First-principles data

Compound, Space group, Theory, Result
Cu3Pt2Sc4, P-3m1, r²SCAN, Bader partial charge averaged over Sc sites 1.56 e; Bader partial charge averaged over Pt sites -2.08 e; Bader partial charge averaged over Cu sites -0.70 e
TlCdPr, P63/mmc, r²SCAN, Bader partial charge averaged over Pr sites 1.36 e; Bader partial charge averaged over Cd sites -0.35 e; Bader partial charge averaged over Tl sites -1.01 e
triclinic gadolinium disilicate, -, r²SCAN, Bader partial charge averaged over Gd sites 2.25 e; Bader partial charge averaged over Si sites 3.31 e; Bader partial charge averaged over O sites -1.59 e
Fe8Nb3Y, P3m1, r²SCAN, Bader partial charge averaged over Y sites 1.47 e; Bader partial charge averaged over Nb sites 0.75 e; Bader partial charge averaged over Fe sites -0.47 e
Sc4AuSiC2, P-6m2, r²SCAN, Bader partial charge averaged over Sc sites 1.67 e; Bader partial charge averaged over Au sites -1.02 e; Bader partial charge averaged over Si sites -1.29 e; Bader partial charge averaged over C sites -2.19 e
GaPdLa4, C2/c, r²SCAN, Bader partial charge averaged over La sites 0.76 e; Bader partial charge averaged over Pd sites -1.38 e; Bader partial charge averaged over Ga sites -1.66 e
VAl2S4, C2/m, r²SCAN, Bader partial charge averaged over Al sites 2.37 e; Bader partial charge averaged over V sites 1.33 e; Bader partial charge averaged over S sites -1.52 e
Ag4Cu2La3, C2/m, r²SCAN, Bader partial charge averaged over La sites 1.48 e; Bader partial charge averaged over Cu sites -0.59 e; Bader partial charge averaged over Ag sites -0.81 e
Al10Ir2Y, Cmcm, r²SCAN, Bader partial charge averaged over Y sites 1.57 e; Bader partial charge averaged over Ir sites -5.77 e; Bader partial charge averaged over Al sites 1.00 e
TlAlSi3O8, P-1, r²SCAN, Bader partial charge averaged over Tl sites 0.85 e; Bader partial charge averaged over Al sites 2.59 e; Bader partial charge averaged over Si sites 3.35 e; Bader partial charge averaged over O sites -1.69 e
Sn4PtNiCa2, Amm2, r²SCAN, Bader partial charge averaged over Ca sites 1.37 e; Bader partial charge averaged over Ni sites -0.65 e; Bader partial charge averaged over Pt sites -1.50 e; Bader partial charge averaged over Sn sites -0.15 e
C6H5NO4S, P21/c, r2SCAN+rVV10, Bader partial charge averaged over C sites 0.28 e; Bader partial charge averaged over H sites 0.23 e; Bader partial charge averaged over O sites -0.88 e; Bader partial charge averaged over N sites 0.26 e; Bader partial charge averaged over S sites 0.44 e